Computed values

formula, case, method, result
P21/c monoclinic HfO2 with 3.12% Al and 3.12% Y cation-site substitution and 1.56% compensating O-site vacancies, "zero external stress, random alloy modelled by one Hf30AlYO63 SQS", r2SCAN+rVV10, effective coordination number of Al 4.9; mean bond length of Al 1.907 Å; effective coordination number of Hf 6.7; mean bond length of Hf 2.123 Å; effective coordination number of Y 6.7; mean bond length of Y 2.250 Å
"AlN:Be,Ti (8.33 and 8.33 cat%, respectively), layered hexagonal structure with the layers fixed flat", "zero external stress, random alloy modelled by one Al40Be4Ti4N48 SQS", r2SCAN+rVV10, effective coordination number of Al 4.6; mean bond length of Al 1.938 Å; effective coordination number of Be 3.7; mean bond length of Be 1.852 Å; effective coordination number of Ti 4.6; mean bond length of Ti 1.956 Å
rock salt Al0.75Sc0.25N with Mg on 2.08% of the cation sites and Si on 2.08% of the cation sites, "stress-free, one quasi-random Al34Sc12SiMgN48 cell", r2SCAN+rVV10, effective coordination number of Al 5.9; mean bond length of Al 2.055 Å; effective coordination number of Sc 5.9; mean bond length of Sc 2.152 Å; effective coordination number of Mg 5.8; mean bond length of Mg 2.134 Å
AlN in the zinc blende structure with As on 4.17% of anion sites, "no applied stress or strain, modeled with an Al48N46As2 cell", r2SCAN+rVV10, effective coordination number of Al 3.9; mean bond length of Al 1.903 Å; effective coordination number of N 4.0; mean bond length of N 1.900 Å; effective coordination number of As 4.0; mean bond length of As 2.254 Å
rock-salt AlN co-doped with 8.33 at.% Ga and 8.33 at.% Gd (cation basis), "zero external stress, random alloy modelled by one Al40Ga4Gd4N48 SQS", r2SCAN+rVV10, effective coordination number of Al 5.7; mean bond length of Al 2.045 Å; effective coordination number of Gd 6.0; mean bond length of Gd 2.266 Å; effective coordination number of Ga 5.5; mean bond length of Ga 2.079 Å
"antipolar ZrO2 (orthorhombic, Pbca, No. 61) with site occupancies of 6.25% Al (cation) and 3.12% Cl (anion)", "zero external stress, random alloy modelled by one Zr30Al2O62Cl2 SQS", r2SCAN+rVV10, effective coordination number of Al 4.2; mean bond length of Al 1.855 Å; effective coordination number of Zr 6.6; mean bond length of Zr 2.148 Å; effective coordination number of O 3.3; mean bond length of O 2.122 Å
P21/c Hf0.5Zr0.5O2 co-doped with 3.12% Al on the cation sublattice and 1.56% H on the anion sublattice, "zero external stress, random alloy modelled by one Zr16Hf15AlO63H SQS", r2SCAN+rVV10, effective coordination number of Al 4.8; mean bond length of Al 1.902 Å; effective coordination number of Hf 6.7; mean bond length of Hf 2.124 Å; effective coordination number of Zr 6.7; mean bond length of Zr 2.136 Å
rock-salt AlN co-doped with 16.7 at.% Mg and 16.7 at.% Sn (cation basis), "zero external stress, random alloy modelled by one Al32Mg8Sn8N48 SQS", r2SCAN+rVV10, effective coordination number of Al 5.8; mean bond length of Al 2.055 Å; effective coordination number of Sn 5.9; mean bond length of Sn 2.137 Å; effective coordination number of Mg 5.8; mean bond length of Mg 2.149 Å
rock-salt AlN co-doped with 12.5 at.% Mg and 12.5 at.% Ge (cation basis), "zero external stress, random alloy modelled by one Al36Mg6Ge6N48 SQS", r2SCAN+rVV10, effective coordination number of Al 5.9; mean bond length of Al 2.030 Å; effective coordination number of Ge 5.9; mean bond length of Ge 2.011 Å; effective coordination number of Mg 6.0; mean bond length of Mg 2.113 Å
"AlN:Be,Si (16.7 and 16.7 cat%, respectively), layered hexagonal structure with the layers fixed flat", "zero external stress, random alloy modelled by one Al32Be8Si8N48 SQS", r2SCAN+rVV10, effective coordination number of Al 4.5; mean bond length of Al 1.923 Å; effective coordination number of Be 3.2; mean bond length of Be 1.777 Å; effective coordination number of Si 4.1; mean bond length of Si 1.797 Å
wurtzite AlN with Li on 8.33% of the cation sites and V on 8.33% of the cation sites, "stress-free, one quasi-random Al40Li4V4N48 cell", r2SCAN+rVV10, effective coordination number of Al 3.9